## orthorhombic carbon dioxide in Pnma
r²SCAN0 results
theoretical direct gap E_g,dir: 9.564 eV

## trigonal ZnSnSeTe in P3m1, cell parameters taken from CdSnSeTe
HSEsol results
theoretical direct gap E_g,dir: 0.434 eV

## cubic LAO, -2% isotropic strain within the (001) plane
GW (G0W0@PBE) results
theoretical direct gap E_g,dir: 4.676 eV
measured: unstrained LaAlO3 (perovskite, R-3c): band gap 5.6 eV

## Na2SO3 in P21/c, on the lattice of Ag2SO3
HSE06 results
theoretical direct gap E_g,dir: 6.564 eV

## monoclinic Ti₂PtSe₆ in C2/m, P = 1.5 GPa
HISS results
remark: doubtful
theoretical direct gap E_g,dir: 0.358 eV

## orthorhombic carbon diselenide in Cmce
HSE12s results
theoretical direct gap E_g,dir: 2.744 eV
median energy of optical transitions: 4.098 eV

## C10H4N2S2 in P-1, +0.5% biaxial strain in the (010) plane
LDA results
theoretical direct gap E_g,dir: 2.235 eV

## monoclinic CdZnPbO₄ in P2/m
HSEsol results
theoretical direct gap E_g,dir: 1.288 eV
median energy of optical transitions: 7.451 eV

## rhombohedral Cd₃HgTe₄ in R3m
PBEsol+D3(BJ) results
theoretical direct gap E_g,dir: 0.246 eV
measured: Cd0.75Hg0.25Te (alloy, F-43m): optical gap 1.03 eV (film, electrodeposited, annealed at 300 C, optical absorption)

## rhombohedral Na₂LiMoO₃F₃ in R3
HSE12 results
theoretical direct gap E_g,dir: 6.256 eV

## triclinic C₆H₈Te₄ in P1, P = 4 GPa
evGW0@PBEsol results
theoretical direct gap E_g,dir: 1.362 eV

## monoclinic Cu₄Zn₂SnGeSe₈ in C2, P = 1.5 GPa
HSE06 results
theoretical direct gap E_g,dir: 1.075 eV

## Ba2Ag2ZrSe4S in Cm
evGW@r²SCAN results
theoretical direct gap E_g,dir: 1.585 eV

## monoclinic C₂₉H₂₃OP in Cc
LDA results
theoretical direct gap E_g,dir: 3.401 eV

## cubic Pb₂AlNbO₆ in Fm3̄m, cell parameters taken from Ba₂AlNbO₆
r2SCAN results
theoretical direct gap E_g,dir: 3.199 eV

## SC16 aluminum arsenide
LDA results
theoretical direct gap E_g,dir: 0.309 eV
measured: AlAs (F-43m): smallest direct gap 3.13 eV